compound  symmetry  case  method  remark  result
AgBaSb  -  (100) thin film, thickness t ≈ 7 Å (ordered-cell indices), Li substitution at the outermost Ag sites  HSE  -  density of electronic states g(E) within roughly 0.2 eV on either side of the Fermi level 0.352 states/eV per atom
WCo2Pt  I-4m2  (100) surface, 7.3 Å film  r2SCAN+rVV10  -  density of electronic states g(E) within roughly 0.2 eV on either side of the Fermi level 0.737 states/eV per atom; spin polarisation near the Fermi level -12.80 %; maximum local spin moment 1.917 Bohr magnetons
Sn3Ni3Au  Cm  (010) face, 8.0 Å thin film  r2SCAN+rVV10  -  density of electronic states g(E) within roughly 0.2 eV on either side of the Fermi level 0.603 states/eV per atom
Mg6ZnIn2  P-62m  (10-10) surface, 14.0 Å film  r²SCAN  -  density of electronic states g(E) within roughly 0.2 eV on either side of the Fermi level 0.403 states/eV per atom
CdZr  P4/nmm  -  HISS  -  density of electronic states g(E) within roughly 0.2 eV on either side of the Fermi level 0.585 states/eV per atom; Fermi-surface average of v_F 4.699 10⁵ m/s
SnIn4Mg4  I4/mmm  (001) face, 8.8 Å thin film  v2-sregTM  -  density of electronic states g(E) within roughly 0.2 eV on either side of the Fermi level 0.452 states/eV per atom
Sr2Ba5  -  (11-20) thin film, ~10 Å slab cut parallel to {110} of the cubic parent structure, with La occupying the outermost Ba sites  GGA-PBEsol  -  density of electronic states g(E) within roughly 0.2 eV on either side of the Fermi level 1.733 states/eV per atom
Cu2PdY3  P4/mmm  (101) face, 9.8 Å thin film  HISS  -  density of electronic states g(E) within roughly 0.2 eV on either side of the Fermi level 0.702 states/eV per atom
In4NiCa  Cmcm  (110) face, 8.5 Å thin film  HISS  -  density of electronic states g(E) within roughly 0.2 eV on either side of the Fermi level 0.455 states/eV per atom
Y2Pd4Sn  R-3m  (10-11) surface, 7.7 Å film  GGA-PBEsol  -  density of electronic states g(E) within roughly 0.2 eV on either side of the Fermi level 0.550 states/eV per atom
AlCu2Ti  P63/mmc  (10-10) face, 10.6 Å thin film  DFT-LDA  -  density of electronic states g(E) within roughly 0.2 eV on either side of the Fermi level 0.621 states/eV per atom
Mo3Nb2Ta  Cmmm  (010) face, 4.6 Å thin film  HISS+SOC  -  density of electronic states g(E) within roughly 0.2 eV on either side of the Fermi level 0.893 states/eV per atom
Ru12W  Im-3  (001) face, 3.6 Å thin film  r²SCAN  -  density of electronic states g(E) within roughly 0.2 eV on either side of the Fermi level 1.204 states/eV per atom
AlZnCuPd  -  (110) thin film, ~11 Å thick, outermost Al replaced by In  HSEsol  -  density of electronic states g(E) within roughly 0.2 eV on either side of the Fermi level 0.267 states/eV per atom
AlMoTiC  P63mc  -  v2-sregTM  -  density of electronic states g(E) within roughly 0.2 eV on either side of the Fermi level 0.445 states/eV per atom
Sc5CN4  I4/m  (001) face, 9.0 Å thin film  HSE  -  density of electronic states g(E) within roughly 0.2 eV on either side of the Fermi level 0.375 states/eV per atom
Y2RhSi2  C2/m  (010) surface, 8.3 Å film  r²SCAN  -  density of electronic states g(E) within roughly 0.2 eV on either side of the Fermi level 0.658 states/eV per atom
BiHfTe  R-3m  two-dimensional (2D) nanosheet, 3 monolayers  optB88-vdW  -  density of electronic states g(E) within roughly 0.2 eV on either side of the Fermi level 0.466 states/eV per atom
NbNiSn  F-43m  (110) surface, 10.5 Å film  optB86b-vdW  -  density of electronic states g(E) within roughly 0.2 eV on either side of the Fermi level 0.542 states/eV per atom
AlMo6Ti2  C2/m  (110) face, 8.3 Å thin film  GGA-PBEsol  -  density of electronic states g(E) within roughly 0.2 eV on either side of the Fermi level 1.015 states/eV per atom
CoHfSi2  Cmcm  (001) face, 7.8 Å thin film  AM05  -  density of electronic states g(E) within roughly 0.2 eV on either side of the Fermi level 0.526 states/eV per atom
Cu2Pd6Ge  P-62m  (10-10) face, 18.8 Å thin film  r²SCAN  -  density of electronic states g(E) within roughly 0.2 eV on either side of the Fermi level 0.431 states/eV per atom
NiPd2F8  C2/m  (100) face, 13.4 Å thin film  WC  not the ground state  density of electronic states g(E) within roughly 0.2 eV on either side of the Fermi level 0.485 states/eV per atom; spin polarisation near the Fermi level -39.14 %; maximum local spin moment 1.559 Bohr magnetons
CoNi2Ga6  P-3m1  (10-10) surface, 10.4 Å film  HSE  -  density of electronic states g(E) within roughly 0.2 eV on either side of the Fermi level 0.386 states/eV per atom
CaPd2Sn  -  (001) film, about 11 Å thick (on the ordered crystal's own axes), with Sr for the outermost Ca  r²SCAN  -  density of electronic states g(E) within roughly 0.2 eV on either side of the Fermi level 0.377 states/eV per atom
Zn2CuTa  -  (110) thin film, ~8 Å thick, outermost Cu replaced by Au  WC  -  density of electronic states g(E) within roughly 0.2 eV on either side of the Fermi level 0.357 states/eV per atom
InZnY2  -  (110) thin film, ~8 Å thick, outermost In replaced by Cd  HSE  doubtful  density of electronic states g(E) within roughly 0.2 eV on either side of the Fermi level 0.680 states/eV per atom
Zn2LaMg2  I4/mmm  (100) face, 4.3 Å thin film  rMS-RPBEl  -  density of electronic states g(E) within roughly 0.2 eV on either side of the Fermi level 1.030 states/eV per atom
MoWGe4  P4/mmm  (110) face, 9.3 Å thin film  vdW-DF3-opt1  -  density of electronic states g(E) within roughly 0.2 eV on either side of the Fermi level 0.656 states/eV per atom
ZnTa2Ti2  Fmmm  (100) face, 6.9 Å thin film  SCAN+rVV10  -  density of electronic states g(E) within roughly 0.2 eV on either side of the Fermi level 1.363 states/eV per atom
AlNi2V  P4/mmm  -  GGA-PBEsol  -  density of electronic states g(E) within roughly 0.2 eV on either side of the Fermi level 0.926 states/eV per atom; Fermi-surface average of v_F 3.216 10⁵ m/s
Al2NbHf3C2  P3m1  -  r²SCAN  -  density of electronic states g(E) within roughly 0.2 eV on either side of the Fermi level 0.317 states/eV per atom